gas-phase dissociative electron attachment e⁻ + Mg(NHMe)(NEtMe) → Mg(NEtMe) + NHMe⁻; CCSD(T)//ωB97X-D3(BJ) (remark: not checked against measurements); 0 K thermochemical limit for the reaction 2.83 eV
the gas-phase dissociative electron attachment e⁻ + Ti(NHMe)(NMe2)3 → Ti(NMe2)3 + NHMe⁻; B2GP-PLYP-D3(BJ)//ωB97X-D3(BJ) (remark: not checked against measurements); 0 K thermochemical limit for the reaction 3.43 eV
gas-phase ion-pair formation e⁻ + Cu(nacnac)(N2) → Cu(N2)⁻ + nacnac⁺ (rearranged) + e⁻, nacnac: N,N'-dimethyl-2,4-pentanediiminato; ωB97M-V//ωB97X-D3(BJ) (remark: not checked against measurements); 0 K thermochemical limit for the reaction 7.23 eV
the gas-phase dissociative electron attachment e⁻ + BMe2(Me-amd) → BMe(Me-amd)⁻ + CH3, Me-amd: N,N'-dimethylacetamidinato; r²SCAN-D4//ωB97X-D3(BJ) (remark: not checked against measurements); 0 K thermochemical limit for the reaction 3.15 eV
gas-phase dissociative electron attachment e⁻ + VH(OEt)3 → V(OEt)3 + H⁻; ωB97M-V//ωB97X-D3(BJ) (remark: not checked against measurements); 0 K thermochemical limit for the reaction 1.37 eV
the gas-phase dissociative electron attachment e⁻ + PhCF3 → C7H4F3 (SMILES FC(F)(F)c1[c]cccc1) + H⁻, parent molecule: trifluoromethylbenzene; CCSD(T)//ωB97X-D3(BJ) (remark: not checked against measurements); 0 K thermochemical limit for the reaction 4.14 eV
gas-phase dissociative electron attachment e⁻ + SnMe3(O2CH) → SnMe3⁻ + O2CH; CCSD(T)//ωB97X-D3(BJ) (remark: not checked against measurements); 0 K thermochemical limit for the reaction 2.82 eV
the gas-phase ion-pair formation e⁻ + TeMePh → TePh⁻ + CH3⁺ + e⁻; r²SCAN-D4//ωB97X-D3(BJ) (remark: not checked against measurements); 0 K thermochemical limit for the reaction 10.07 eV
gas-phase dissociative ionization e⁻ + NbF5(SMe2) → NbF4(SMe2) + F⁺ + 2 e⁻; PBE0-D3(BJ)//ωB97X-D3(BJ) (remark: not checked against measurements); 0 K thermochemical limit for the reaction 22.66 eV
gas-phase dissociative electron attachment e⁻ + AsH(OiPr)2 → As(OiPr)2 + H⁻; r²SCAN-D4//ωB97X-D3(BJ) (remark: not checked against measurements); 0 K thermochemical limit for the reaction 2.13 eV
gas-phase dissociative electron attachment e⁻ + YH(tBu)2 → YH(tBu) + tBu⁻; ωB97M-V//ωB97X-D3(BJ) (remark: not checked against measurements); 0 K thermochemical limit for the reaction 2.68 eV
gas-phase dissociative electron attachment e⁻ + SiH(NMe2)3 → SiH(NMe2)2 + NMe2⁻; CCSD(T)//ωB97X-D3(BJ) (remark: not checked against measurements); 0 K thermochemical limit for the reaction 3.68 eV
the gas-phase dissociative electron attachment e⁻ + YCp2(SH) → YCp(SH)⁻ + Cp; B2GP-PLYP-D3(BJ)//ωB97X-D3(BJ) (remark: not checked against measurements); 0 K thermochemical limit for the reaction 3.95 eV
gas-phase dissociative electron attachment e⁻ + BCl2(OtBu) → BCl2 + OtBu⁻; CCSD(T)//ωB97X-D3(BJ) (remark: not checked against measurements); 0 K thermochemical limit for the reaction 3.99 eV
the gas-phase dissociative ionization e⁻ + Zr(OMe)3(OSiMe3) → Zr(OMe)2(OSiMe3) + OCH3⁺ (rearranged) + 2 e⁻; ωB97M-V//ωB97X-D3(BJ) (remark: not checked against measurements); 0 K thermochemical limit for the reaction 12.03 eV
gas-phase dissociative ionization e⁻ + Co(acac)(C4H6) → Co(acac)⁺ + 1,3-C4H6 + 2 e⁻, acac: acetylacetonato, ligand: butadiene; ωB97M-V//ωB97X-D3(BJ) (remark: not checked against measurements; spin-contaminated); 0 K thermochemical limit for the reaction 8.50 eV